{"compound": "CoNiAl2", "space_group": "P4/mmm", "method": "r2SCAN+SOC", "density of states within about 0.2 eV of the Fermi energy [states/eV per atom]": 0.250, "highest spin moment of any atom [μ_B]": 0.980, "largest magnitude of the atomic orbital moment μL [μ_B]": 0.029}
{"compound": "Sr2YAuO6", "space_group": "Fm-3m", "system": "on the lattice of Ba2YAuO6", "method": "LDA (VWN)", "calculated band gap Eg [eV]": 1.7}
{"compound": "AuSnAs", "space_group": "P3m1", "method": "HSE06", "calculated band gap Eg [eV]": 0.0}
{"compound": "SnGe3O8", "space_group": "Immm", "method": "HSE06", "calculated smallest direct gap [eV]": 3.278}